Calculated properties

formula; case; functional; remark; desorption energy of the gaseous product [eV]
Si0.5Ge0.5(100), with OH on each dimer's Si and H on its Ge, on alternate sides of the row; etch step (*Ge)2(*GeH)Si(OH) + HF(g) + HF(g) → (*Ge)(*GeH)SiF(OH) + *GeH + HF(g) (HF breaking the Si-Ge back bond, with a second HF as the proton's relay), at the Si that starts bonded to O at 1.66, Ge at 2.39, Ge at 2.39 and Ge at 2.46 Å, whose 2.39 Å bond breaks, 1.22 nm² cell; r²SCAN+rVV10; "not checked against measurements; a better way to the gas may need less; one random arrangement of the alloy"; 0.38
Ge(110), with one H on each top Ge atom; "etch step (*Ge)(*GeH)GeF2 + HF(g) + HF(g) → (*Ge)GeF3 + *GeH2 + HF(g) (HF breaking the Ge-Ge chain bond, with a second HF as the proton's relay; once the site has reacted with 1 HF), 1.36 nm² cell"; r²SCAN+rVV10; "not checked against measurements; a better way to the gas may need less"; 0.44
a-InGaZnO₄ at a surface coverage of 6.9 OH/nm²; "reaction O-SiMe2(NMe2)* + H2O → O-SiMe2(OH)* + HNMe2 (co-reactant's ligand exchange; following O-H* + SiMe2(NMe2)2 → O-SiMe2(NMe2)* + HNMe2; the grafted Si is bonded to one O of the surface), lateral cell size 1.16 nm²"; HSE06-D3(BJ)//r²SCAN+rVV10; "not checked against measurements; includes a rearrangement after desorption; one patch of a glass that a learned potential made; the by-product is still bonded"; -0.64
hydroxylated monoclinic ZrO₂(1̄11) surface with a bridging OH density of 4.5 nm⁻²; "reaction O-H* + O-ZrBr3* → (O)2ZrBr2* + HBr (later ligand exchange; following O-H* + ZrBr4 → O-ZrBr3* + HBr; the grafted Zr is bonded to two O and one OH of the surface), lateral cell area of 1.33 nm²"; RPBE//r²SCAN+rVV10; "not checked against measurements; may be largely strain"; -0.03
OH-terminated amorphous Ta₂O₅ (4.7 OH/nm²); "reaction O-H* + O-Ti(OiPr)3* → (O)2Ti(OiPr)2* + iPrOH (later ligand exchange; following O-H* + Ti(OiPr)4 → O-Ti(OiPr)3* + iPrOH; the grafted Ti is bonded to two O and one OH of the surface), lateral cell area of 1.27 nm²"; rev-vdW-DF2//r²SCAN+rVV10; "not checked against measurements; one patch of a glass that a learned potential made"; 1.67
CuCl(110) facet; ligand transfer Cl* + BBr3 → Br* + BClBr2, which hands Br to a top Cu atom (originally bonded to 3 Cl), A = 1.60 nm² per surface cell; HSE06-D3(BJ)//r²SCAN+rVV10; "not checked against measurements; includes a rearrangement after desorption; the ligand ends on another atom; the whole slab distorted, so it may not be the real surface"; -0.20
W(110) with 0.9 F/nm² on the terrace; etch step *WOF + *F → WOF2(g) (the W is an adatom, and takes F from the terrace), A = 1.13 nm² per surface cell; rev-vdW-DF2//r²SCAN+rVV10; "not checked against measurements; a structure isn't fully relaxed; its electronic state is in doubt; the open-shell product is less sure"; 4.60
amorphous-phase Al₂O₃ with a clean, unfunctionalized surface; "etch step *OH + *OH → *O + H2O(g) (H2O forming from OH and a neighbouring OH; once the site has reacted with 2 HF), at a site with one O that starts bonded to H at 0.97, Al at 1.86 and Al at 1.87 Å, whose 0.97 Å bond breaks, 1.11 nm² cell"; RPBE//r²SCAN+rVV10; "not checked against measurements; includes a rearrangement after desorption; one patch of a glass that a learned potential made"; 0.48